First-principles data

Compound  Symmetry  Case  Method  Remark  Result
polar orthorhombic (Pca21) ZrO2 with Lu on 12.5% of the cation sites and Ta on 12.5% of the cation sites  -  cell and ions relaxed to zero stress, single Zr24Lu4Ta4O64 SQS cell  DFT (r2SCAN)  -  mean static dielectric constant at fixed strain 26.2; static relative permittivity εr along the long axis a at constant strain 22.2; b-axis static k value at fixed strain 28.7; static dielectric constant along the polar c axis at fixed strain 27.6
bare (110) face of NiAl  -  C atom (in CF; bonded to F, and to 2 Ni and 2 Al of the surface) of reacted CF2 (split into CF (on Al and Ni) and F (on Al)), at a coverage of 1.08/nm²  r²SCAN on r²SCAN+rVV10 geometries  other products may be lower  Q_Bader of C (ground state) -0.68 e; net Bader charge of the core-ionized carbon atom, core-hole charge included -0.93 e; Bader electron gain ΔN of the adsorbate in response to core ionization (overestimates the transferred charge) 1.00
uncovered amorphous HfO2 surface  -  reaction Hf* + 4 CH3OH(g) → Hf vacancy holding 4 H + Hf(OCH3)4(g) at a top Hf atom (originally bonded to 5 O), 1.19 nm² supercell  r²SCAN+rVV10  this method missed its lab check on which materials etch; one patch of a glass that a learned potential made  net reaction energy per atom removed -2.07 eV
non-crystalline Al2O3 carrying 7.2 OH per nm² of surface  -  N atom (in C12H33HfN4; bonded to H, 2 C and Hf; donating an H bond to O) of reacted Hf(NEtMe)4 (turned into C12H33HfN4 (with H from the slab, on O)), at a coverage of 0.45/nm²  HSE06 ΔSCF on r²SCAN+rVV10 geometries  its lab check passed, but had no case like this; one small patch, and a learned potential made the glass; the surface is metastable, as it has a lower form; other products may be lower  N 1s binding energy (referenced to the vacuum level of the adsorbate-free surface, calibrated to one measured line) 404.83 eV
gas-phase dissociative ionization e⁻ + CoCp(CO)(N2) → CoCp(CO)⁺ + N2 + 2 e⁻  -  -  PBE0-D3(BJ)//ωB97X-D3(BJ)  not checked against measurements; a ground state's spin is unsure  thermochemical onset at 0 K 7.50 eV
non-crystalline In–Ga–Zn oxide with [In]:[Ga]:[Zn] = 1:3:2  -  O atom (bonded to 1 In, 1 Ga and 1 Zn; 2.99 Å from the defect) at interstitial H (charge -1; as a hydroxyl; nearest metals Zn at 2.6 Å, Ga at 2.6 Å, Ga at 2.7 Å, In at 3.3 Å and In at 3.3 Å)  HSE06 on r²SCAN geometries  such values missed their lab check; a learned potential made the glass; metals trap two of the electrons, and in HSE06 such forms are almost never as stable as charge +1  ¹⁷O NMR quadrupolar coupling parameter C_Q 4.44 MHz
LiRhSn4  I4/mcm  r2SCAN structure  hybrid DFT (HSE06)  -  ρλ along the a axis at constant λ 56.1 ×10⁻¹⁶ Ω m²; resistivity–mean free path product for transport along c, constant-λ approximation 18.3 ×10⁻¹⁶ Ω m²; product of bulk resistivity and electron mean free path ρ0λ (constant λ, conductivity averaged over directions) 33.3 ×10⁻¹⁶ Ω m²
clean GaN(000-1)-(2×2) with Ga adatoms  -  neutral Be atom on Ga's site, 1.05 nm² supercell  rev-vdW-DF2//r²SCAN+rVV10  r2SCAN+rVV10 missed its lab check; may include the trapping of the dopant's carrier; the polar slab has an unscreened field  segregation energy from the sixth atomic layer to an adatom's place (negative if favourable) -1.19 eV; E_seg (layer 6 → layer 2), negative if favorable -0.85 eV; fourth-layer segregation energy, referenced to the sixth layer, negative if favourable -0.25 eV